| crystal | symmetry | case | method | remark | result |
|---|---|---|---|---|---|
| Hf2NbN2 | R3m | - | PBE | - | volume 13.5 A^3/atom |
| NiGa4 | I4/mmm | - | PBEsol | - | N(E) within ~0.2 eV of EF 0.416 states/eV per atom |
| WTaAg2 | Imm2 | under 3 GPa pressure | PBEsol | - | N(E) within ~0.2 eV of EF 0.948 states/eV per atom; mean Fermi velocity ⟨vF⟩ 2.753 10⁵ m/s |
| Mg3CdZn2Te6 | P3m1 | - | MACE-MPA-0+D3(BJ) (machine-learned potential) | - | volume 32.0 A^3/atom |
| ZrSnSe3Te | - | sheet, on the lattice of ZrTiSe3Te | PBEsol | - | average nearest-neighbor distance 2.661 angstrom; distance between the outermost atomic planes 3.632 angstrom; mean Sn-site bond distance (CN = 6) 2.736 angstrom |
| NiCu | Pm-3m | - | PBEsol | - | mean Fermi velocity ⟨vF⟩ 2.101 10⁵ m/s; max. atomic spin moment ms 0.166 μB |
| InGaAsBi | Pmm2 | - | PBE | - | maximum distance from As to its first-shell neighbors 2.709 angstrom |
| ordered CaTi0.5Zr0.5O3 | P4/mmm | - | SevenNet-0 (machine-learned potential) | without LO-TO splitting | top zone-centre optical mode 849 1/cm |
| CaPb2 | P63/mmc | - | PBEsol | - | N(E) within ~0.4 eV of EF 0.458 states/eV per atom; maximum zone-centre vibrational frequency of the computational cell 183.0 1/cm |
| TaVMoC2 | R3m | +4.5% axial strain in the [1-100] direction | r2SCAN | - | volume 11.7 A^3/atom |
| ordered Ga0.8Al0.2As | Imm2 | +1.5% axial strain in the [010] direction | SevenNet-0 (machine-learned potential) | - | volume 23.9 A^3/atom |
| ZnBeSeTe | P3m1 | - | MACE-MPA-0 (machine-learned potential) | without LO-TO splitting | top zone-centre optical mode 478 1/cm |